Computed values

r²SCAN+rVV10 on rescaled rev-vdW-DF2 geometries run on subsurface interstitial B beneath the ferromagnetic Ni(111) surface, most stable subsurface site within 2.15 Å of the surface, 2.1 B per nm² (remark: the same calculation in rev-vdW-DF2 missed its lab check on pure metals) finished: absorption energy (B taken from gaseous BH3 minus 3/2 H2, negative if exothermic) = -0.73 eV, energy relative to B on the surface = -0.33 eV